rev-vdW-DF2 with HSE06 band edges predicts that an Au interstitial (Auᵢ) in hexagonal MoTe₂ (chemical potentials referenced to the elemental phases) (remark: a lower state may be missing; not checked against measurements) has a defect formation enthalpy with the Fermi energy at midgap of 1.70 eV and a stable charge state q at midgap EF of 1 e.
a collision-limit estimate on PBE0-D3(BJ) gives the gas-phase reaction W(CO)5(NMe3) → W(CO)5 + NMe3 (remark: not checked against measurements) an upper bound on log10(k∞/s⁻¹) at 200 °C of 2.5, an upper bound on log10(k∞/s⁻¹) at 300 °C of 5.3 and an upper bound on log10(k∞/s⁻¹) at 400 °C of 7.3.
DFT-PBEsol predicts that the band of the C-C stretch of CH3 bonded to C (mixed with the rock of CH3 bonded to C; the lower in wavenumber of 2 such; 4 modes per cell) at the reacting site after the step O-H* + Hf(NEt2)4 → O-Hf(NEt2)3* + HNEt2 on α-cristobalite SiO2(101) with 4.9 single silanols per nm² (1.6 nm² cell) (remark: not checked against measurements; the product may have lower forms) has an infrared band strength per cell for out-of-plane polarisation of 6.9 km/mol.
DFT-r2SCAN gives interstitial O near SiO₂ on Si-strained Si₀.₇₅Ge₀.₂₅(001) (2.5 Å into the Si0.75Ge0.25 from interface 1, bonded to 2 Si at charge 0) (remark: one site in one model; shallow levels aren't counted) a stable charge state for EF from EV to EC in Si₀.₇₅Ge₀.₂₅ of 0.00 e.
DD-RSH-CAM predicts that a C dopant on a Ge site (CGe) in triclinic Ge₄SeS₃ (P1̄) (ordered alloy, Wyckoff 2i, site coordination 2 S + 1 Se, d_avg = 2.47 Å) has a d_min(C–S), q = +2 of 1.69 Å, an off-center distance of the C dopant, charge state +2 of 1.14 Å, a d_min(C–S), q = +1 of 1.74 Å, an off-center distance of the C dopant, charge state +1 of 1.07 Å, a d_min(C–S), q = 0 of 1.73 Å and an off-center distance of the C dopant, charge state 0 of 1.10 Å.
ωB97M-V/SMD//B3LYP-D4 with 12 explicit outer waters predicts that aqueous [Co(C6H8N3O2)(H2O)3]⁺ (octahedral, quartet, ligand bound by 1 amine N, 1 carboxyl O and 1 ring N, protonated at ring N; ligand, in any protonation state: L-histidinate) has a total IAO charge on the outer water molecules of 0.06 e.
r²SCAN+rVV10 with HSE06 band edges + a hydrogenic model with r²SCAN's band mass predicts that a Sn dopant on an Al site (SnAl) in tetragonal Al₂SbAs (P4̄m2) (atomically ordered alloy) (remark: spin-orbit coupling matters here, and is left out; this method missed its lab check) has a (+1/0) level relative to the valence band maximum of 1.31 eV and a (+1/0) level's depth below the conduction band minimum of 0.02 eV.
DFT-r2SCAN gives O on N's site next to O on N's site in wurtzite AlN (P63mc) (charge -2, C1 symmetry, local vibrational mode: the only one, mainly a stretch of Al-O) (remark: may lie within the host's longitudinal optical band) a modal KE fraction on the defect O with the smaller d_min(O–Al) of 0.43, a fraction of the mode's kinetic energy on a nearby N atom of 0.34, a normalized kinetic energy distribution (KED) weight in the mode for a neighboring Al atom 1.72 Å away from the defect's O of 0.10, a proportion of the vibrational mode's kinetic energy carried by the defect O with the larger separation from its closest Al of 0.02 and an angle of the mode eigenvector to the c axis at the defect oxygen atom lying closer to its nearest aluminum neighbour of 79 degrees.
DD-r²SCAN predicts that W on Ge's site in rutile GeO2 (P42/mnm) (net spin 0 μB at charge +2 and 1 μB at charge +1) has a (+2/+1) level relative to the valence band maximum of 1.96 eV and a (+2/+1) level's depth below the conduction band minimum of 3.04 eV.
HISS gives Ca on Hf's site next to interstitial H in monoclinic HfO2 (P21/c) (net spin 0 μB at charge +1 and 1 μB at charge 0, in a metastable form at charge 0) (remark: one charge is never the lowest (negative U)) a ΔQ (+1/0) of 6.64 amu^½ Å and a max. atomic displacement, +1/0 of 0.99 Å.
RPBE gives an isolated P adatom on Rh(100) (remark: not checked against measurements) an Eb of the adatom relative to the free atom (negative = bound) of -5.835 eV.
harmonic transition-state theory on rev-vdW-DF2 predicts that the reaction SiO* → O* + Si* on Si-terminated Mo3Si(110) precovered with 17.7 Si per nm² (1.35 nm² cell) (remark: this method missed its lab check on clean surfaces' barriers; the surface itself rearranges; the barrier may be too high, as the path starts above the reactants' lowest state; the search may have missed a lower arrangement of the layer) has a log10 of the forward rate constant in s⁻¹ at 200 °C of 3.8, a log10 of the forward rate constant in s⁻¹ at 300 °C of 5.4, a log10 of the forward rate constant in s⁻¹ at 400 °C of 6.5 and a lg(k_rev/s⁻¹) at 300 °C, site-normalised, unit coverages of 3.8.
LAK on r²SCAN geometries gives the nearest metal to an H on metal at an O vacancy holding one H (charge +1) in a-InGaZnO (In:Ga:Zn = 10:1:1) (remark: such values missed their lab check, which had only other elements; a learned potential made the glass) a ¹¹⁵In C_Q magnitude (mean of 15 In sites) of 194 MHz, a ¹¹⁵In quadrupole coupling e²qQ/h (C_Q), smallest magnitude among 15 sites occupied by In of 61 MHz, a largest absolute ¹¹⁵In quadrupole coupling constant C_Q among 15 sites where the atom is In of 394 MHz, a site-to-site variation in the absolute ¹¹⁵In quadrupole coupling constant C_Q (1σ, 15 indium sites) of 95 MHz and a site-averaged ¹¹⁵In quadrupolar coupling magnitude abs(C_Q) over 10 sites bonded to 4 O and 1 H of 199 MHz.
PBEsol on r²SCAN geometries gives a recoiling Ga atom in GaSb (F-43m) (bonded to 4 Sb, 144-atom cell at 0 K, kicked about 3° off [110], 38° from pointing at a bonded neighbour, on a line that passes 0.2 Å from the Ga atom 4.3 Å ahead, one trajectory after a recoil of 8.29 eV) (remark: not checked against measurements) an E_stored (relaxed defect configuration) of 3.16 eV.
harmonic transition-state theory on rev-vdW-DF2 predicts that the reaction Ir(C2H4)2(acac)* → Ir(C2H4)2* + acac* on Ir(111) precovered with 7.4 O per nm² (1.61 nm² cell, acac: acetylacetonate) (remark: this method missed its lab check on clean surfaces' barriers; may be too fast, as any rise to the separated fragments isn't counted) has a log10 of the forward rate constant in s⁻¹ at 200 °C of 4.9, a log10 of the forward rate constant in s⁻¹ at 300 °C of 6.8, a log10 of the forward rate constant in s⁻¹ at 400 °C of 8.2 and a log10 of the reactive sticking coefficient at 300 °C, neglecting site blocking by the layer of -0.8.
HSE06 ΔSCF on r²SCAN geometries predicts that Be on B's site next to Si on B's site in cubic BAs (F-43m) (charge 0, atom: As with 2 B at 2.04 Å, 1 Be at 2.13 Å and 1 Si at 2.26 Å, 2.1 Å from the defect) (remark: such values missed their lab check; one k-point can split like atoms by about 0.3 eV) has an As 3d core-level binding energy shift from the defect-free crystal of -0.36 eV.
rev-vdW-DF2 predicts that the decomposition of Ni(CO)₄* to Ni(CO)₃* + CO* on C₂H₅-covered Al/Ni-terminated NiAl(110) at 4.3 C₂H₅/nm² (cell cross-section 0.94 nm^2) (remark: this method missed its lab check on clean surfaces' barriers; the layer rearranges into a higher form than its reference, and a lower one may exist; any barrier to entering the layer is left out) has a transition-state level on the energy profile, with the gas-phase reactant as zero of -0.98 eV.
r²SCAN+rVV10 gives Ge(100)-(2×1), with one H on each dimer atom, after adsorbing 0.8 O per nm² (1.28 nm² cell) a mean Bader atomic charge of added O coordinated to 1 Ge and 1 H of -1.19 e, a mean oxygen–germanium bond length for newly added oxygen bonded to 1 germanium and 1 hydrogen of 1.799 Å and a mean O–H distance for added O bonded to 1 Ge and 1 H of 0.963 Å.
harmonic transition-state theory on r²SCAN+rVV10//rev-vdW-DF2 predicts that the loss of the CH₃CH(CH₂)CH₃ ligand from adsorbed Al(CH₃CH(CH₂)CH₃)(Cp) to form surface-bound Al(Cp) and CH₃CH(CH₂)CH₃ species on Al/Ru-terminated RuAl(110) (remark: the same calculation in rev-vdW-DF2 missed its lab check on barriers; an adsorbate's ring lies on the surface, and has nearly left its metal; the barrier may be far too high, as the top wasn't joined to the reactant; no saddle, as the path falls straight to the products; the slab's lower magnetic state isn't used) has a log10 of the forward rate constant in s⁻¹ at 200 °C of 5.5, a log10 of the forward rate constant in s⁻¹ at 300 °C of 6.8, a log10 of the forward rate constant in s⁻¹ at 400 °C of 7.7 and a lg(k_rev/s⁻¹) at 300 °C, site-normalised, unit coverages of 6.8.
rev-vdW-DF2//r²SCAN+rVV10 gives Si₂Cl₆ on the bare (0001) facet of hexagonal La₂O₃ (coverage 0.83 per nm², reacted: split into Si2Cl4 (on La and O) and 2 × Cl (on La), 2 Si-Cl bonds opened) (remark: not checked against measurements; other products may be lower) a reactive adsorption energy E_ads vs. gas-phase adsorbate (more negative = stronger binding) of -4.01 eV.
binary-encounter-Bethe (BEB) theory on G0W0 levels//ωB97X-D3(BJ) predicts that gaseous GeH2(NMe3) (name: dihydrido(trimethylamine)germanium) (remark: not checked against measurements) has an electron collisional ionisation rate coefficient in a Maxwellian plasma with kT_e = 2 eV of 1.2e-15 m³/s, an electron collisional ionisation rate coefficient in a Maxwellian plasma with kT_e = 3 eV of 6.4e-15 m³/s, an electron collisional ionisation rate coefficient in a Maxwellian plasma with kT_e = 5 eV of 3.1e-14 m³/s and an electron collisional ionisation rate coefficient in a Maxwellian plasma with kT_e = 10 eV of 1.4e-13 m³/s.
HSE06 on r²SCAN geometries predicts that an H atom (neighbours Ga at 1.55 Å (which has 4 O); nearest O at 2.52 and 2.56 Å) at an O vacancy with one H 3.0 Å away (charge 0; as H on metal; the missing O was bonded to 3 Ga; the metals nearest to the vacant site are Ga at 1.2 Å, Ga at 1.8 Å, Ga at 2.5 Å, Ga at 3.1 Å and Ga at 3.2 Å) in amorphous-phase Ga₂O₃ (remark: a learned potential made the glass; this form is never the stable one in HSE06) has a spin-up minus spin-down s-electron count in the atomic PAW sphere of 0.004 electrons.
DFT-r2SCAN gives Si3Ge (P-4m2) with Te on 3.12% of the Ge sites (3.8×10²⁰ cm⁻³) (ordered alloy, periodic array of neutral dopants, at the undoped r2SCAN lattice, no spin-orbit coupling) (remark: the same calculation in HSE06 missed its lab check) a calculated band-gap change ΔEg for jellium electron doping of the pure host to the same carrier concentration of -0.001 eV.
harmonic transition-state theory on optB88-vdW//rev-vdW-DF2 predicts that the elementary step (CH₃)₂NNH₂* → CH₃N(CH₂)NH₂* + H* on PF₃-covered Mo(110) with 3.6 preadsorbed PF₃ per nm² (cell cross-section 1.12 nm^2) (remark: the same calculation in rev-vdW-DF2 missed its lab check on clean surfaces' barriers; may be too fast, as any rise to the separated fragments isn't counted) has a log10 of the forward rate constant in s⁻¹ at 200 °C of 6.5, a log10 of the forward rate constant in s⁻¹ at 300 °C of 7.6 and a log10 of the forward rate constant in s⁻¹ at 400 °C of 8.4.